{"formula": "trigonal ordered Ga₀.₅Al₀.₅N(112̄0)", "sg": "P3m1", "case": "9.4 Å thick film", "xc": "HSE06@PBE", "CBM depth below vacuum [eV]": 2.94}
{"formula": "Ti4GaAl3", "sg": "Pmmm", "case": "Nb substituting for Ti, 1 in 16", "xc": "DFT-PBE", "length of lattice vector a [Å]": 2.825, "cell parameter along the b axis [Å]": 5.639, "unit-cell parameter c [Å]": 8.107, "average distance from the dopant site to its 12 nearest neighbors [Å]": 2.846, "lattice volume change on a per-atom basis [%]": 0.218}
{"formula": "monoclinic ordered Ag₂Se₀.₅Te₀.₅", "sg": "Pc", "xc": "DFT-PBEsol", "lowest zone-centre optic mode frequency (negative when imaginary) [cm-1]": 33.27}
{"formula": "Sn₃SSe₅", "case": "neutral vacancy on the selenium sublattice (site 1 of 5) in a sheet, 27-atom host supercell", "xc": "DFT-PBEsol", "z_max − z_min of the atomic positions [Å]": 3.554, "mean outward relaxation of the nearest neighbours around the defect [Å]": 0.120, "greatest distance moved by any host atom [Å]": 0.510}
{"formula": "antifluorite diiridium phosphide(111)", "case": "16.1 Å thick film", "xc": "DFT-PBEsol", "remark": "doubtful: it includes the strain energy of another functional's geometry", "surface energy per unit area [J/m²]": 2.20}
{"formula": "Li2CrO3", "sg": "Cc", "case": "(010) surface, 4.2 Å film", "xc": "DFT-PBE", "CBM depth below vacuum [eV]": 3.07}
{"formula": "HfO2", "sg": "Pbca", "case": "(001) surface, 15.3 Å film", "xc": "DFT-PBEsol", "theoretical bandgap [eV]": 3.71, "expt.": "bulk HfO2 (monoclinic, P21/c): band gap = 5.7 eV"}
{"formula": "orthorhombic Li₇Pb₂ intermetallic", "sg": "Cmmm", "case": "neutral antisite lithium on the lead sublattice (next to 13 Li and 1 Pb), 36-atom host supercell", "xc": "DFT (r2SCAN)", "mean outward relaxation of the nearest neighbours around the defect [Å]": 0.067, "greatest distance moved by any host atom [Å]": 0.129}
{"formula": "wurtzite gallium mononitride", "sg": "P6₃mc", "case": "tin-for-gallium substitution, 1/18 substitution", "xc": "DFT (r2SCAN)", "remark": "doubtful: it includes the strain energy of another functional's geometry", "substitutional energy [eV]": 3.37}
{"formula": "orthorhombic Fe₂PtCo intermetallic", "sg": "Pmmm", "case": "(110) surface, 6.3 Å thick film", "xc": "rSCAN", "work function φ [eV]": 4.98}
{"formula": "rhombohedral barium phosphide Ba₂P", "sg": "R3̄m", "xc": "DFT-PBEsol", "near-Fermi-level density of states (DOS, window half-width ≈ 0.2 eV) [states/eV per atom]": 0.669, "mean Fermi speed [10⁵ m/s]": 2.873}
{"formula": "hexagonal lanthanum rhodium antimonide LaRhSb", "sg": "P6̄2m", "xc": "DFT-PBE", "near-Fermi-level density of states (DOS, window half-width ≈ 0.4 eV) [states/eV per atom]": 0.497}
{"formula": "Ca2ZrRuO6", "sg": "I4/m", "xc": "DFT-PBEsol", "ρ [g/cm^3]": 5.056, "⟨dNN⟩ [Å]": 2.069, "length of lattice vector a [Å]": 5.500, "unit-cell parameter c [Å]": 8.001, "mean Ca–neighbor distance (12 nearest neighbors) [Å]": 2.795}
{"formula": "FeCo3PtNi3", "sg": "Pmm2", "case": "Ir substituting for Co (site 2 of 2), 16.7% Ir", "xc": "DFT (r2SCAN)", "near-Fermi-level density of states (DOS, window half-width ≈ 0.4 eV) [states/eV per atom]": 0.925, "spin polarization near EF [%]": -62.87, "net spin magnetic moment per cell [μ_B]": 20.84, "maximum spin magnetic moment on a single atom [μ_B]": 3.040}
{"formula": "rhombohedral manganese zirconium tin oxide Mn₂ZrSnO₆", "sg": "R3", "xc": "DFT-PBEsol", "remark": "not the ground state", "magnetization M [Bohr magnetons per atom]": 1.00}
{"formula": "hexagonal diyttrium dioxide sulfide(112̄0)", "sg": "P3̄m1", "case": "7.5 Å thick film", "xc": "DFT-PBEsol", "⟨dNN⟩ [Å]": 2.272, "separation of the film's two opposite outermost atomic planes [Å]": 5.869, "minimum atomic pair distance r_min [Å]": 2.124}
{"formula": "zinc blende gallium(III) antimonide(110)", "case": "13.2 Å thick film", "xc": "PBE+rVV10L", "CBM depth below vacuum [eV]": 4.14, "expt.": "electron affinity = 4.06 eV (single crystal, (110) face, photoelectric threshold minus gap)"}
{"formula": "BaPbTi2O6", "sg": "I4mm", "case": "Sb substituting for Pb, 1 in 4", "xc": "DFT-PBEsol", "remark": "doubtful", "substitutional energy [eV]": 0.92}
{"formula": "AuBi₂ intermetallic", "case": "(111)-oriented film, thickness of about 8 Å, with substitution of the outermost Bi by Ag", "xc": "r²SCAN+rVV10", "near-Fermi-level density of states (DOS, window half-width ≈ 0.2 eV) [states/eV per atom]": 0.437}
{"formula": "orthorhombic ordered TiSi₀.₅Ge₀.₅", "sg": "Pmmm", "xc": "DFT (LDA)", "remark": "doubtful: it includes the strain energy of another functional's geometry", "enthalpy of formation [eV per atom]": -0.57}
{"formula": "rhombohedral ordered In₀.₅Ga₀.₅Se₀.₅Te₀.₅", "sg": "R3m", "case": "mercury-for-indium substitution, ε_biaxial = -2.4%, strain plane (0001) in the ordered-cell basis, Hg doping level 25%", "xc": "PBE+D3(BJ)", "length of lattice vector a [Å]": 3.962, "unit-cell parameter c [Å]": 24.45, "average distance from the dopant site to its 4 nearest neighbors [Å]": 2.662, "lattice volume change on a per-atom basis [%]": -2.929}
{"formula": "ReFe3", "sg": "P63/mmc", "xc": "rVV10", "near-Fermi-level density of states (DOS, window half-width ≈ 0.4 eV) [states/eV per atom]": 1.062}
{"formula": "TaW2MoN4", "sg": "P-3m1", "case": "V substituting for Ta, 1 in 4", "xc": "DFT (r2SCAN)", "length of lattice vector a [Å]": 2.851, "unit-cell parameter c [Å]": 11.52, "average distance from the dopant site to its 6 nearest neighbors [Å]": 2.155, "lattice volume change on a per-atom basis [%]": -1.128}
{"formula": "hexagonal RhCo intermetallic", "sg": "P6̄m2", "case": "(112̄0) surface, 6.5 Å thick film", "xc": "DFT-PBEsol", "surface energy per unit area [J/m²]": 2.75}
{"formula": "MoSe2", "case": "V substituting for Mo in a sheet, 14.3% V", "xc": "DFT-PBEsol", "remark": "doubtful: the moment doesn't fit the electron count, so bands are partly filled on this k-mesh", "net spin magnetic moment per cell [μ_B]": 0.555, "maximum spin magnetic moment on a single atom [μ_B]": 0.195}
{"formula": "orthorhombic tantalum niobium oxide TaNbO₅(100)", "sg": "Pmn2₁", "case": "7.7 Å thick film", "xc": "DFT-PBEsol", "CBM depth below vacuum [eV]": 4.06}
{"formula": "rhombohedral Re₃MoS₄Te₄", "sg": "R3m", "case": "neutral antisite molybdenum on the tellurium sublattice (next to 3 Re), 24-atom host supercell", "xc": "DFT-PBE", "near-Fermi-level density of states (DOS, window half-width ≈ 0.4 eV) [states/eV per atom]": 0.299}
{"formula": "InGaSe2", "sg": "R3m", "xc": "PBEsol+D3(BJ)", "theoretical bandgap [eV]": 0.39}
{"formula": "tetragonal GaPO₄ (gallium(III) phosphate)", "sg": "I4̄", "xc": "DFT-PBEsol", "length of lattice vector a [Å]": 4.933, "unit-cell parameter c [Å]": 7.428, "ρ [g/cm^3]": 3.025, "⟨dNN⟩ [Å]": 1.589, "minimum atomic pair distance r_min [Å]": 1.542, "expt.": "GaPO4 (trigonal (quartz form), P3121): density = 3.54 g/cm³ (X-ray density)"}
{"formula": "Ba3Cd2Sb4", "sg": "C2/m", "xc": "DFT-PBE", "mean Cd–neighbor distance (4 nearest neighbors) [Å]": 2.984}
{"formula": "CuPt-ordered InP₀.₅As₀.₅(112̄0)", "sg": "R3m", "case": "8.6 Å thick film", "xc": "HSEsol", "VBM depth below vacuum [eV]": 5.50}
{"formula": "gamma-Nb₄N₃", "case": "oxygen-for-nitrogen substitution (site 1 of 2), 6.67% O doping", "xc": "DFT-PBEsol", "length of lattice vector a [Å]": 4.363, "unit-cell parameter c [Å]": 8.577, "average distance from the dopant site to its 6 nearest neighbors [Å]": 2.240, "lattice volume change on a per-atom basis [%]": 0.156}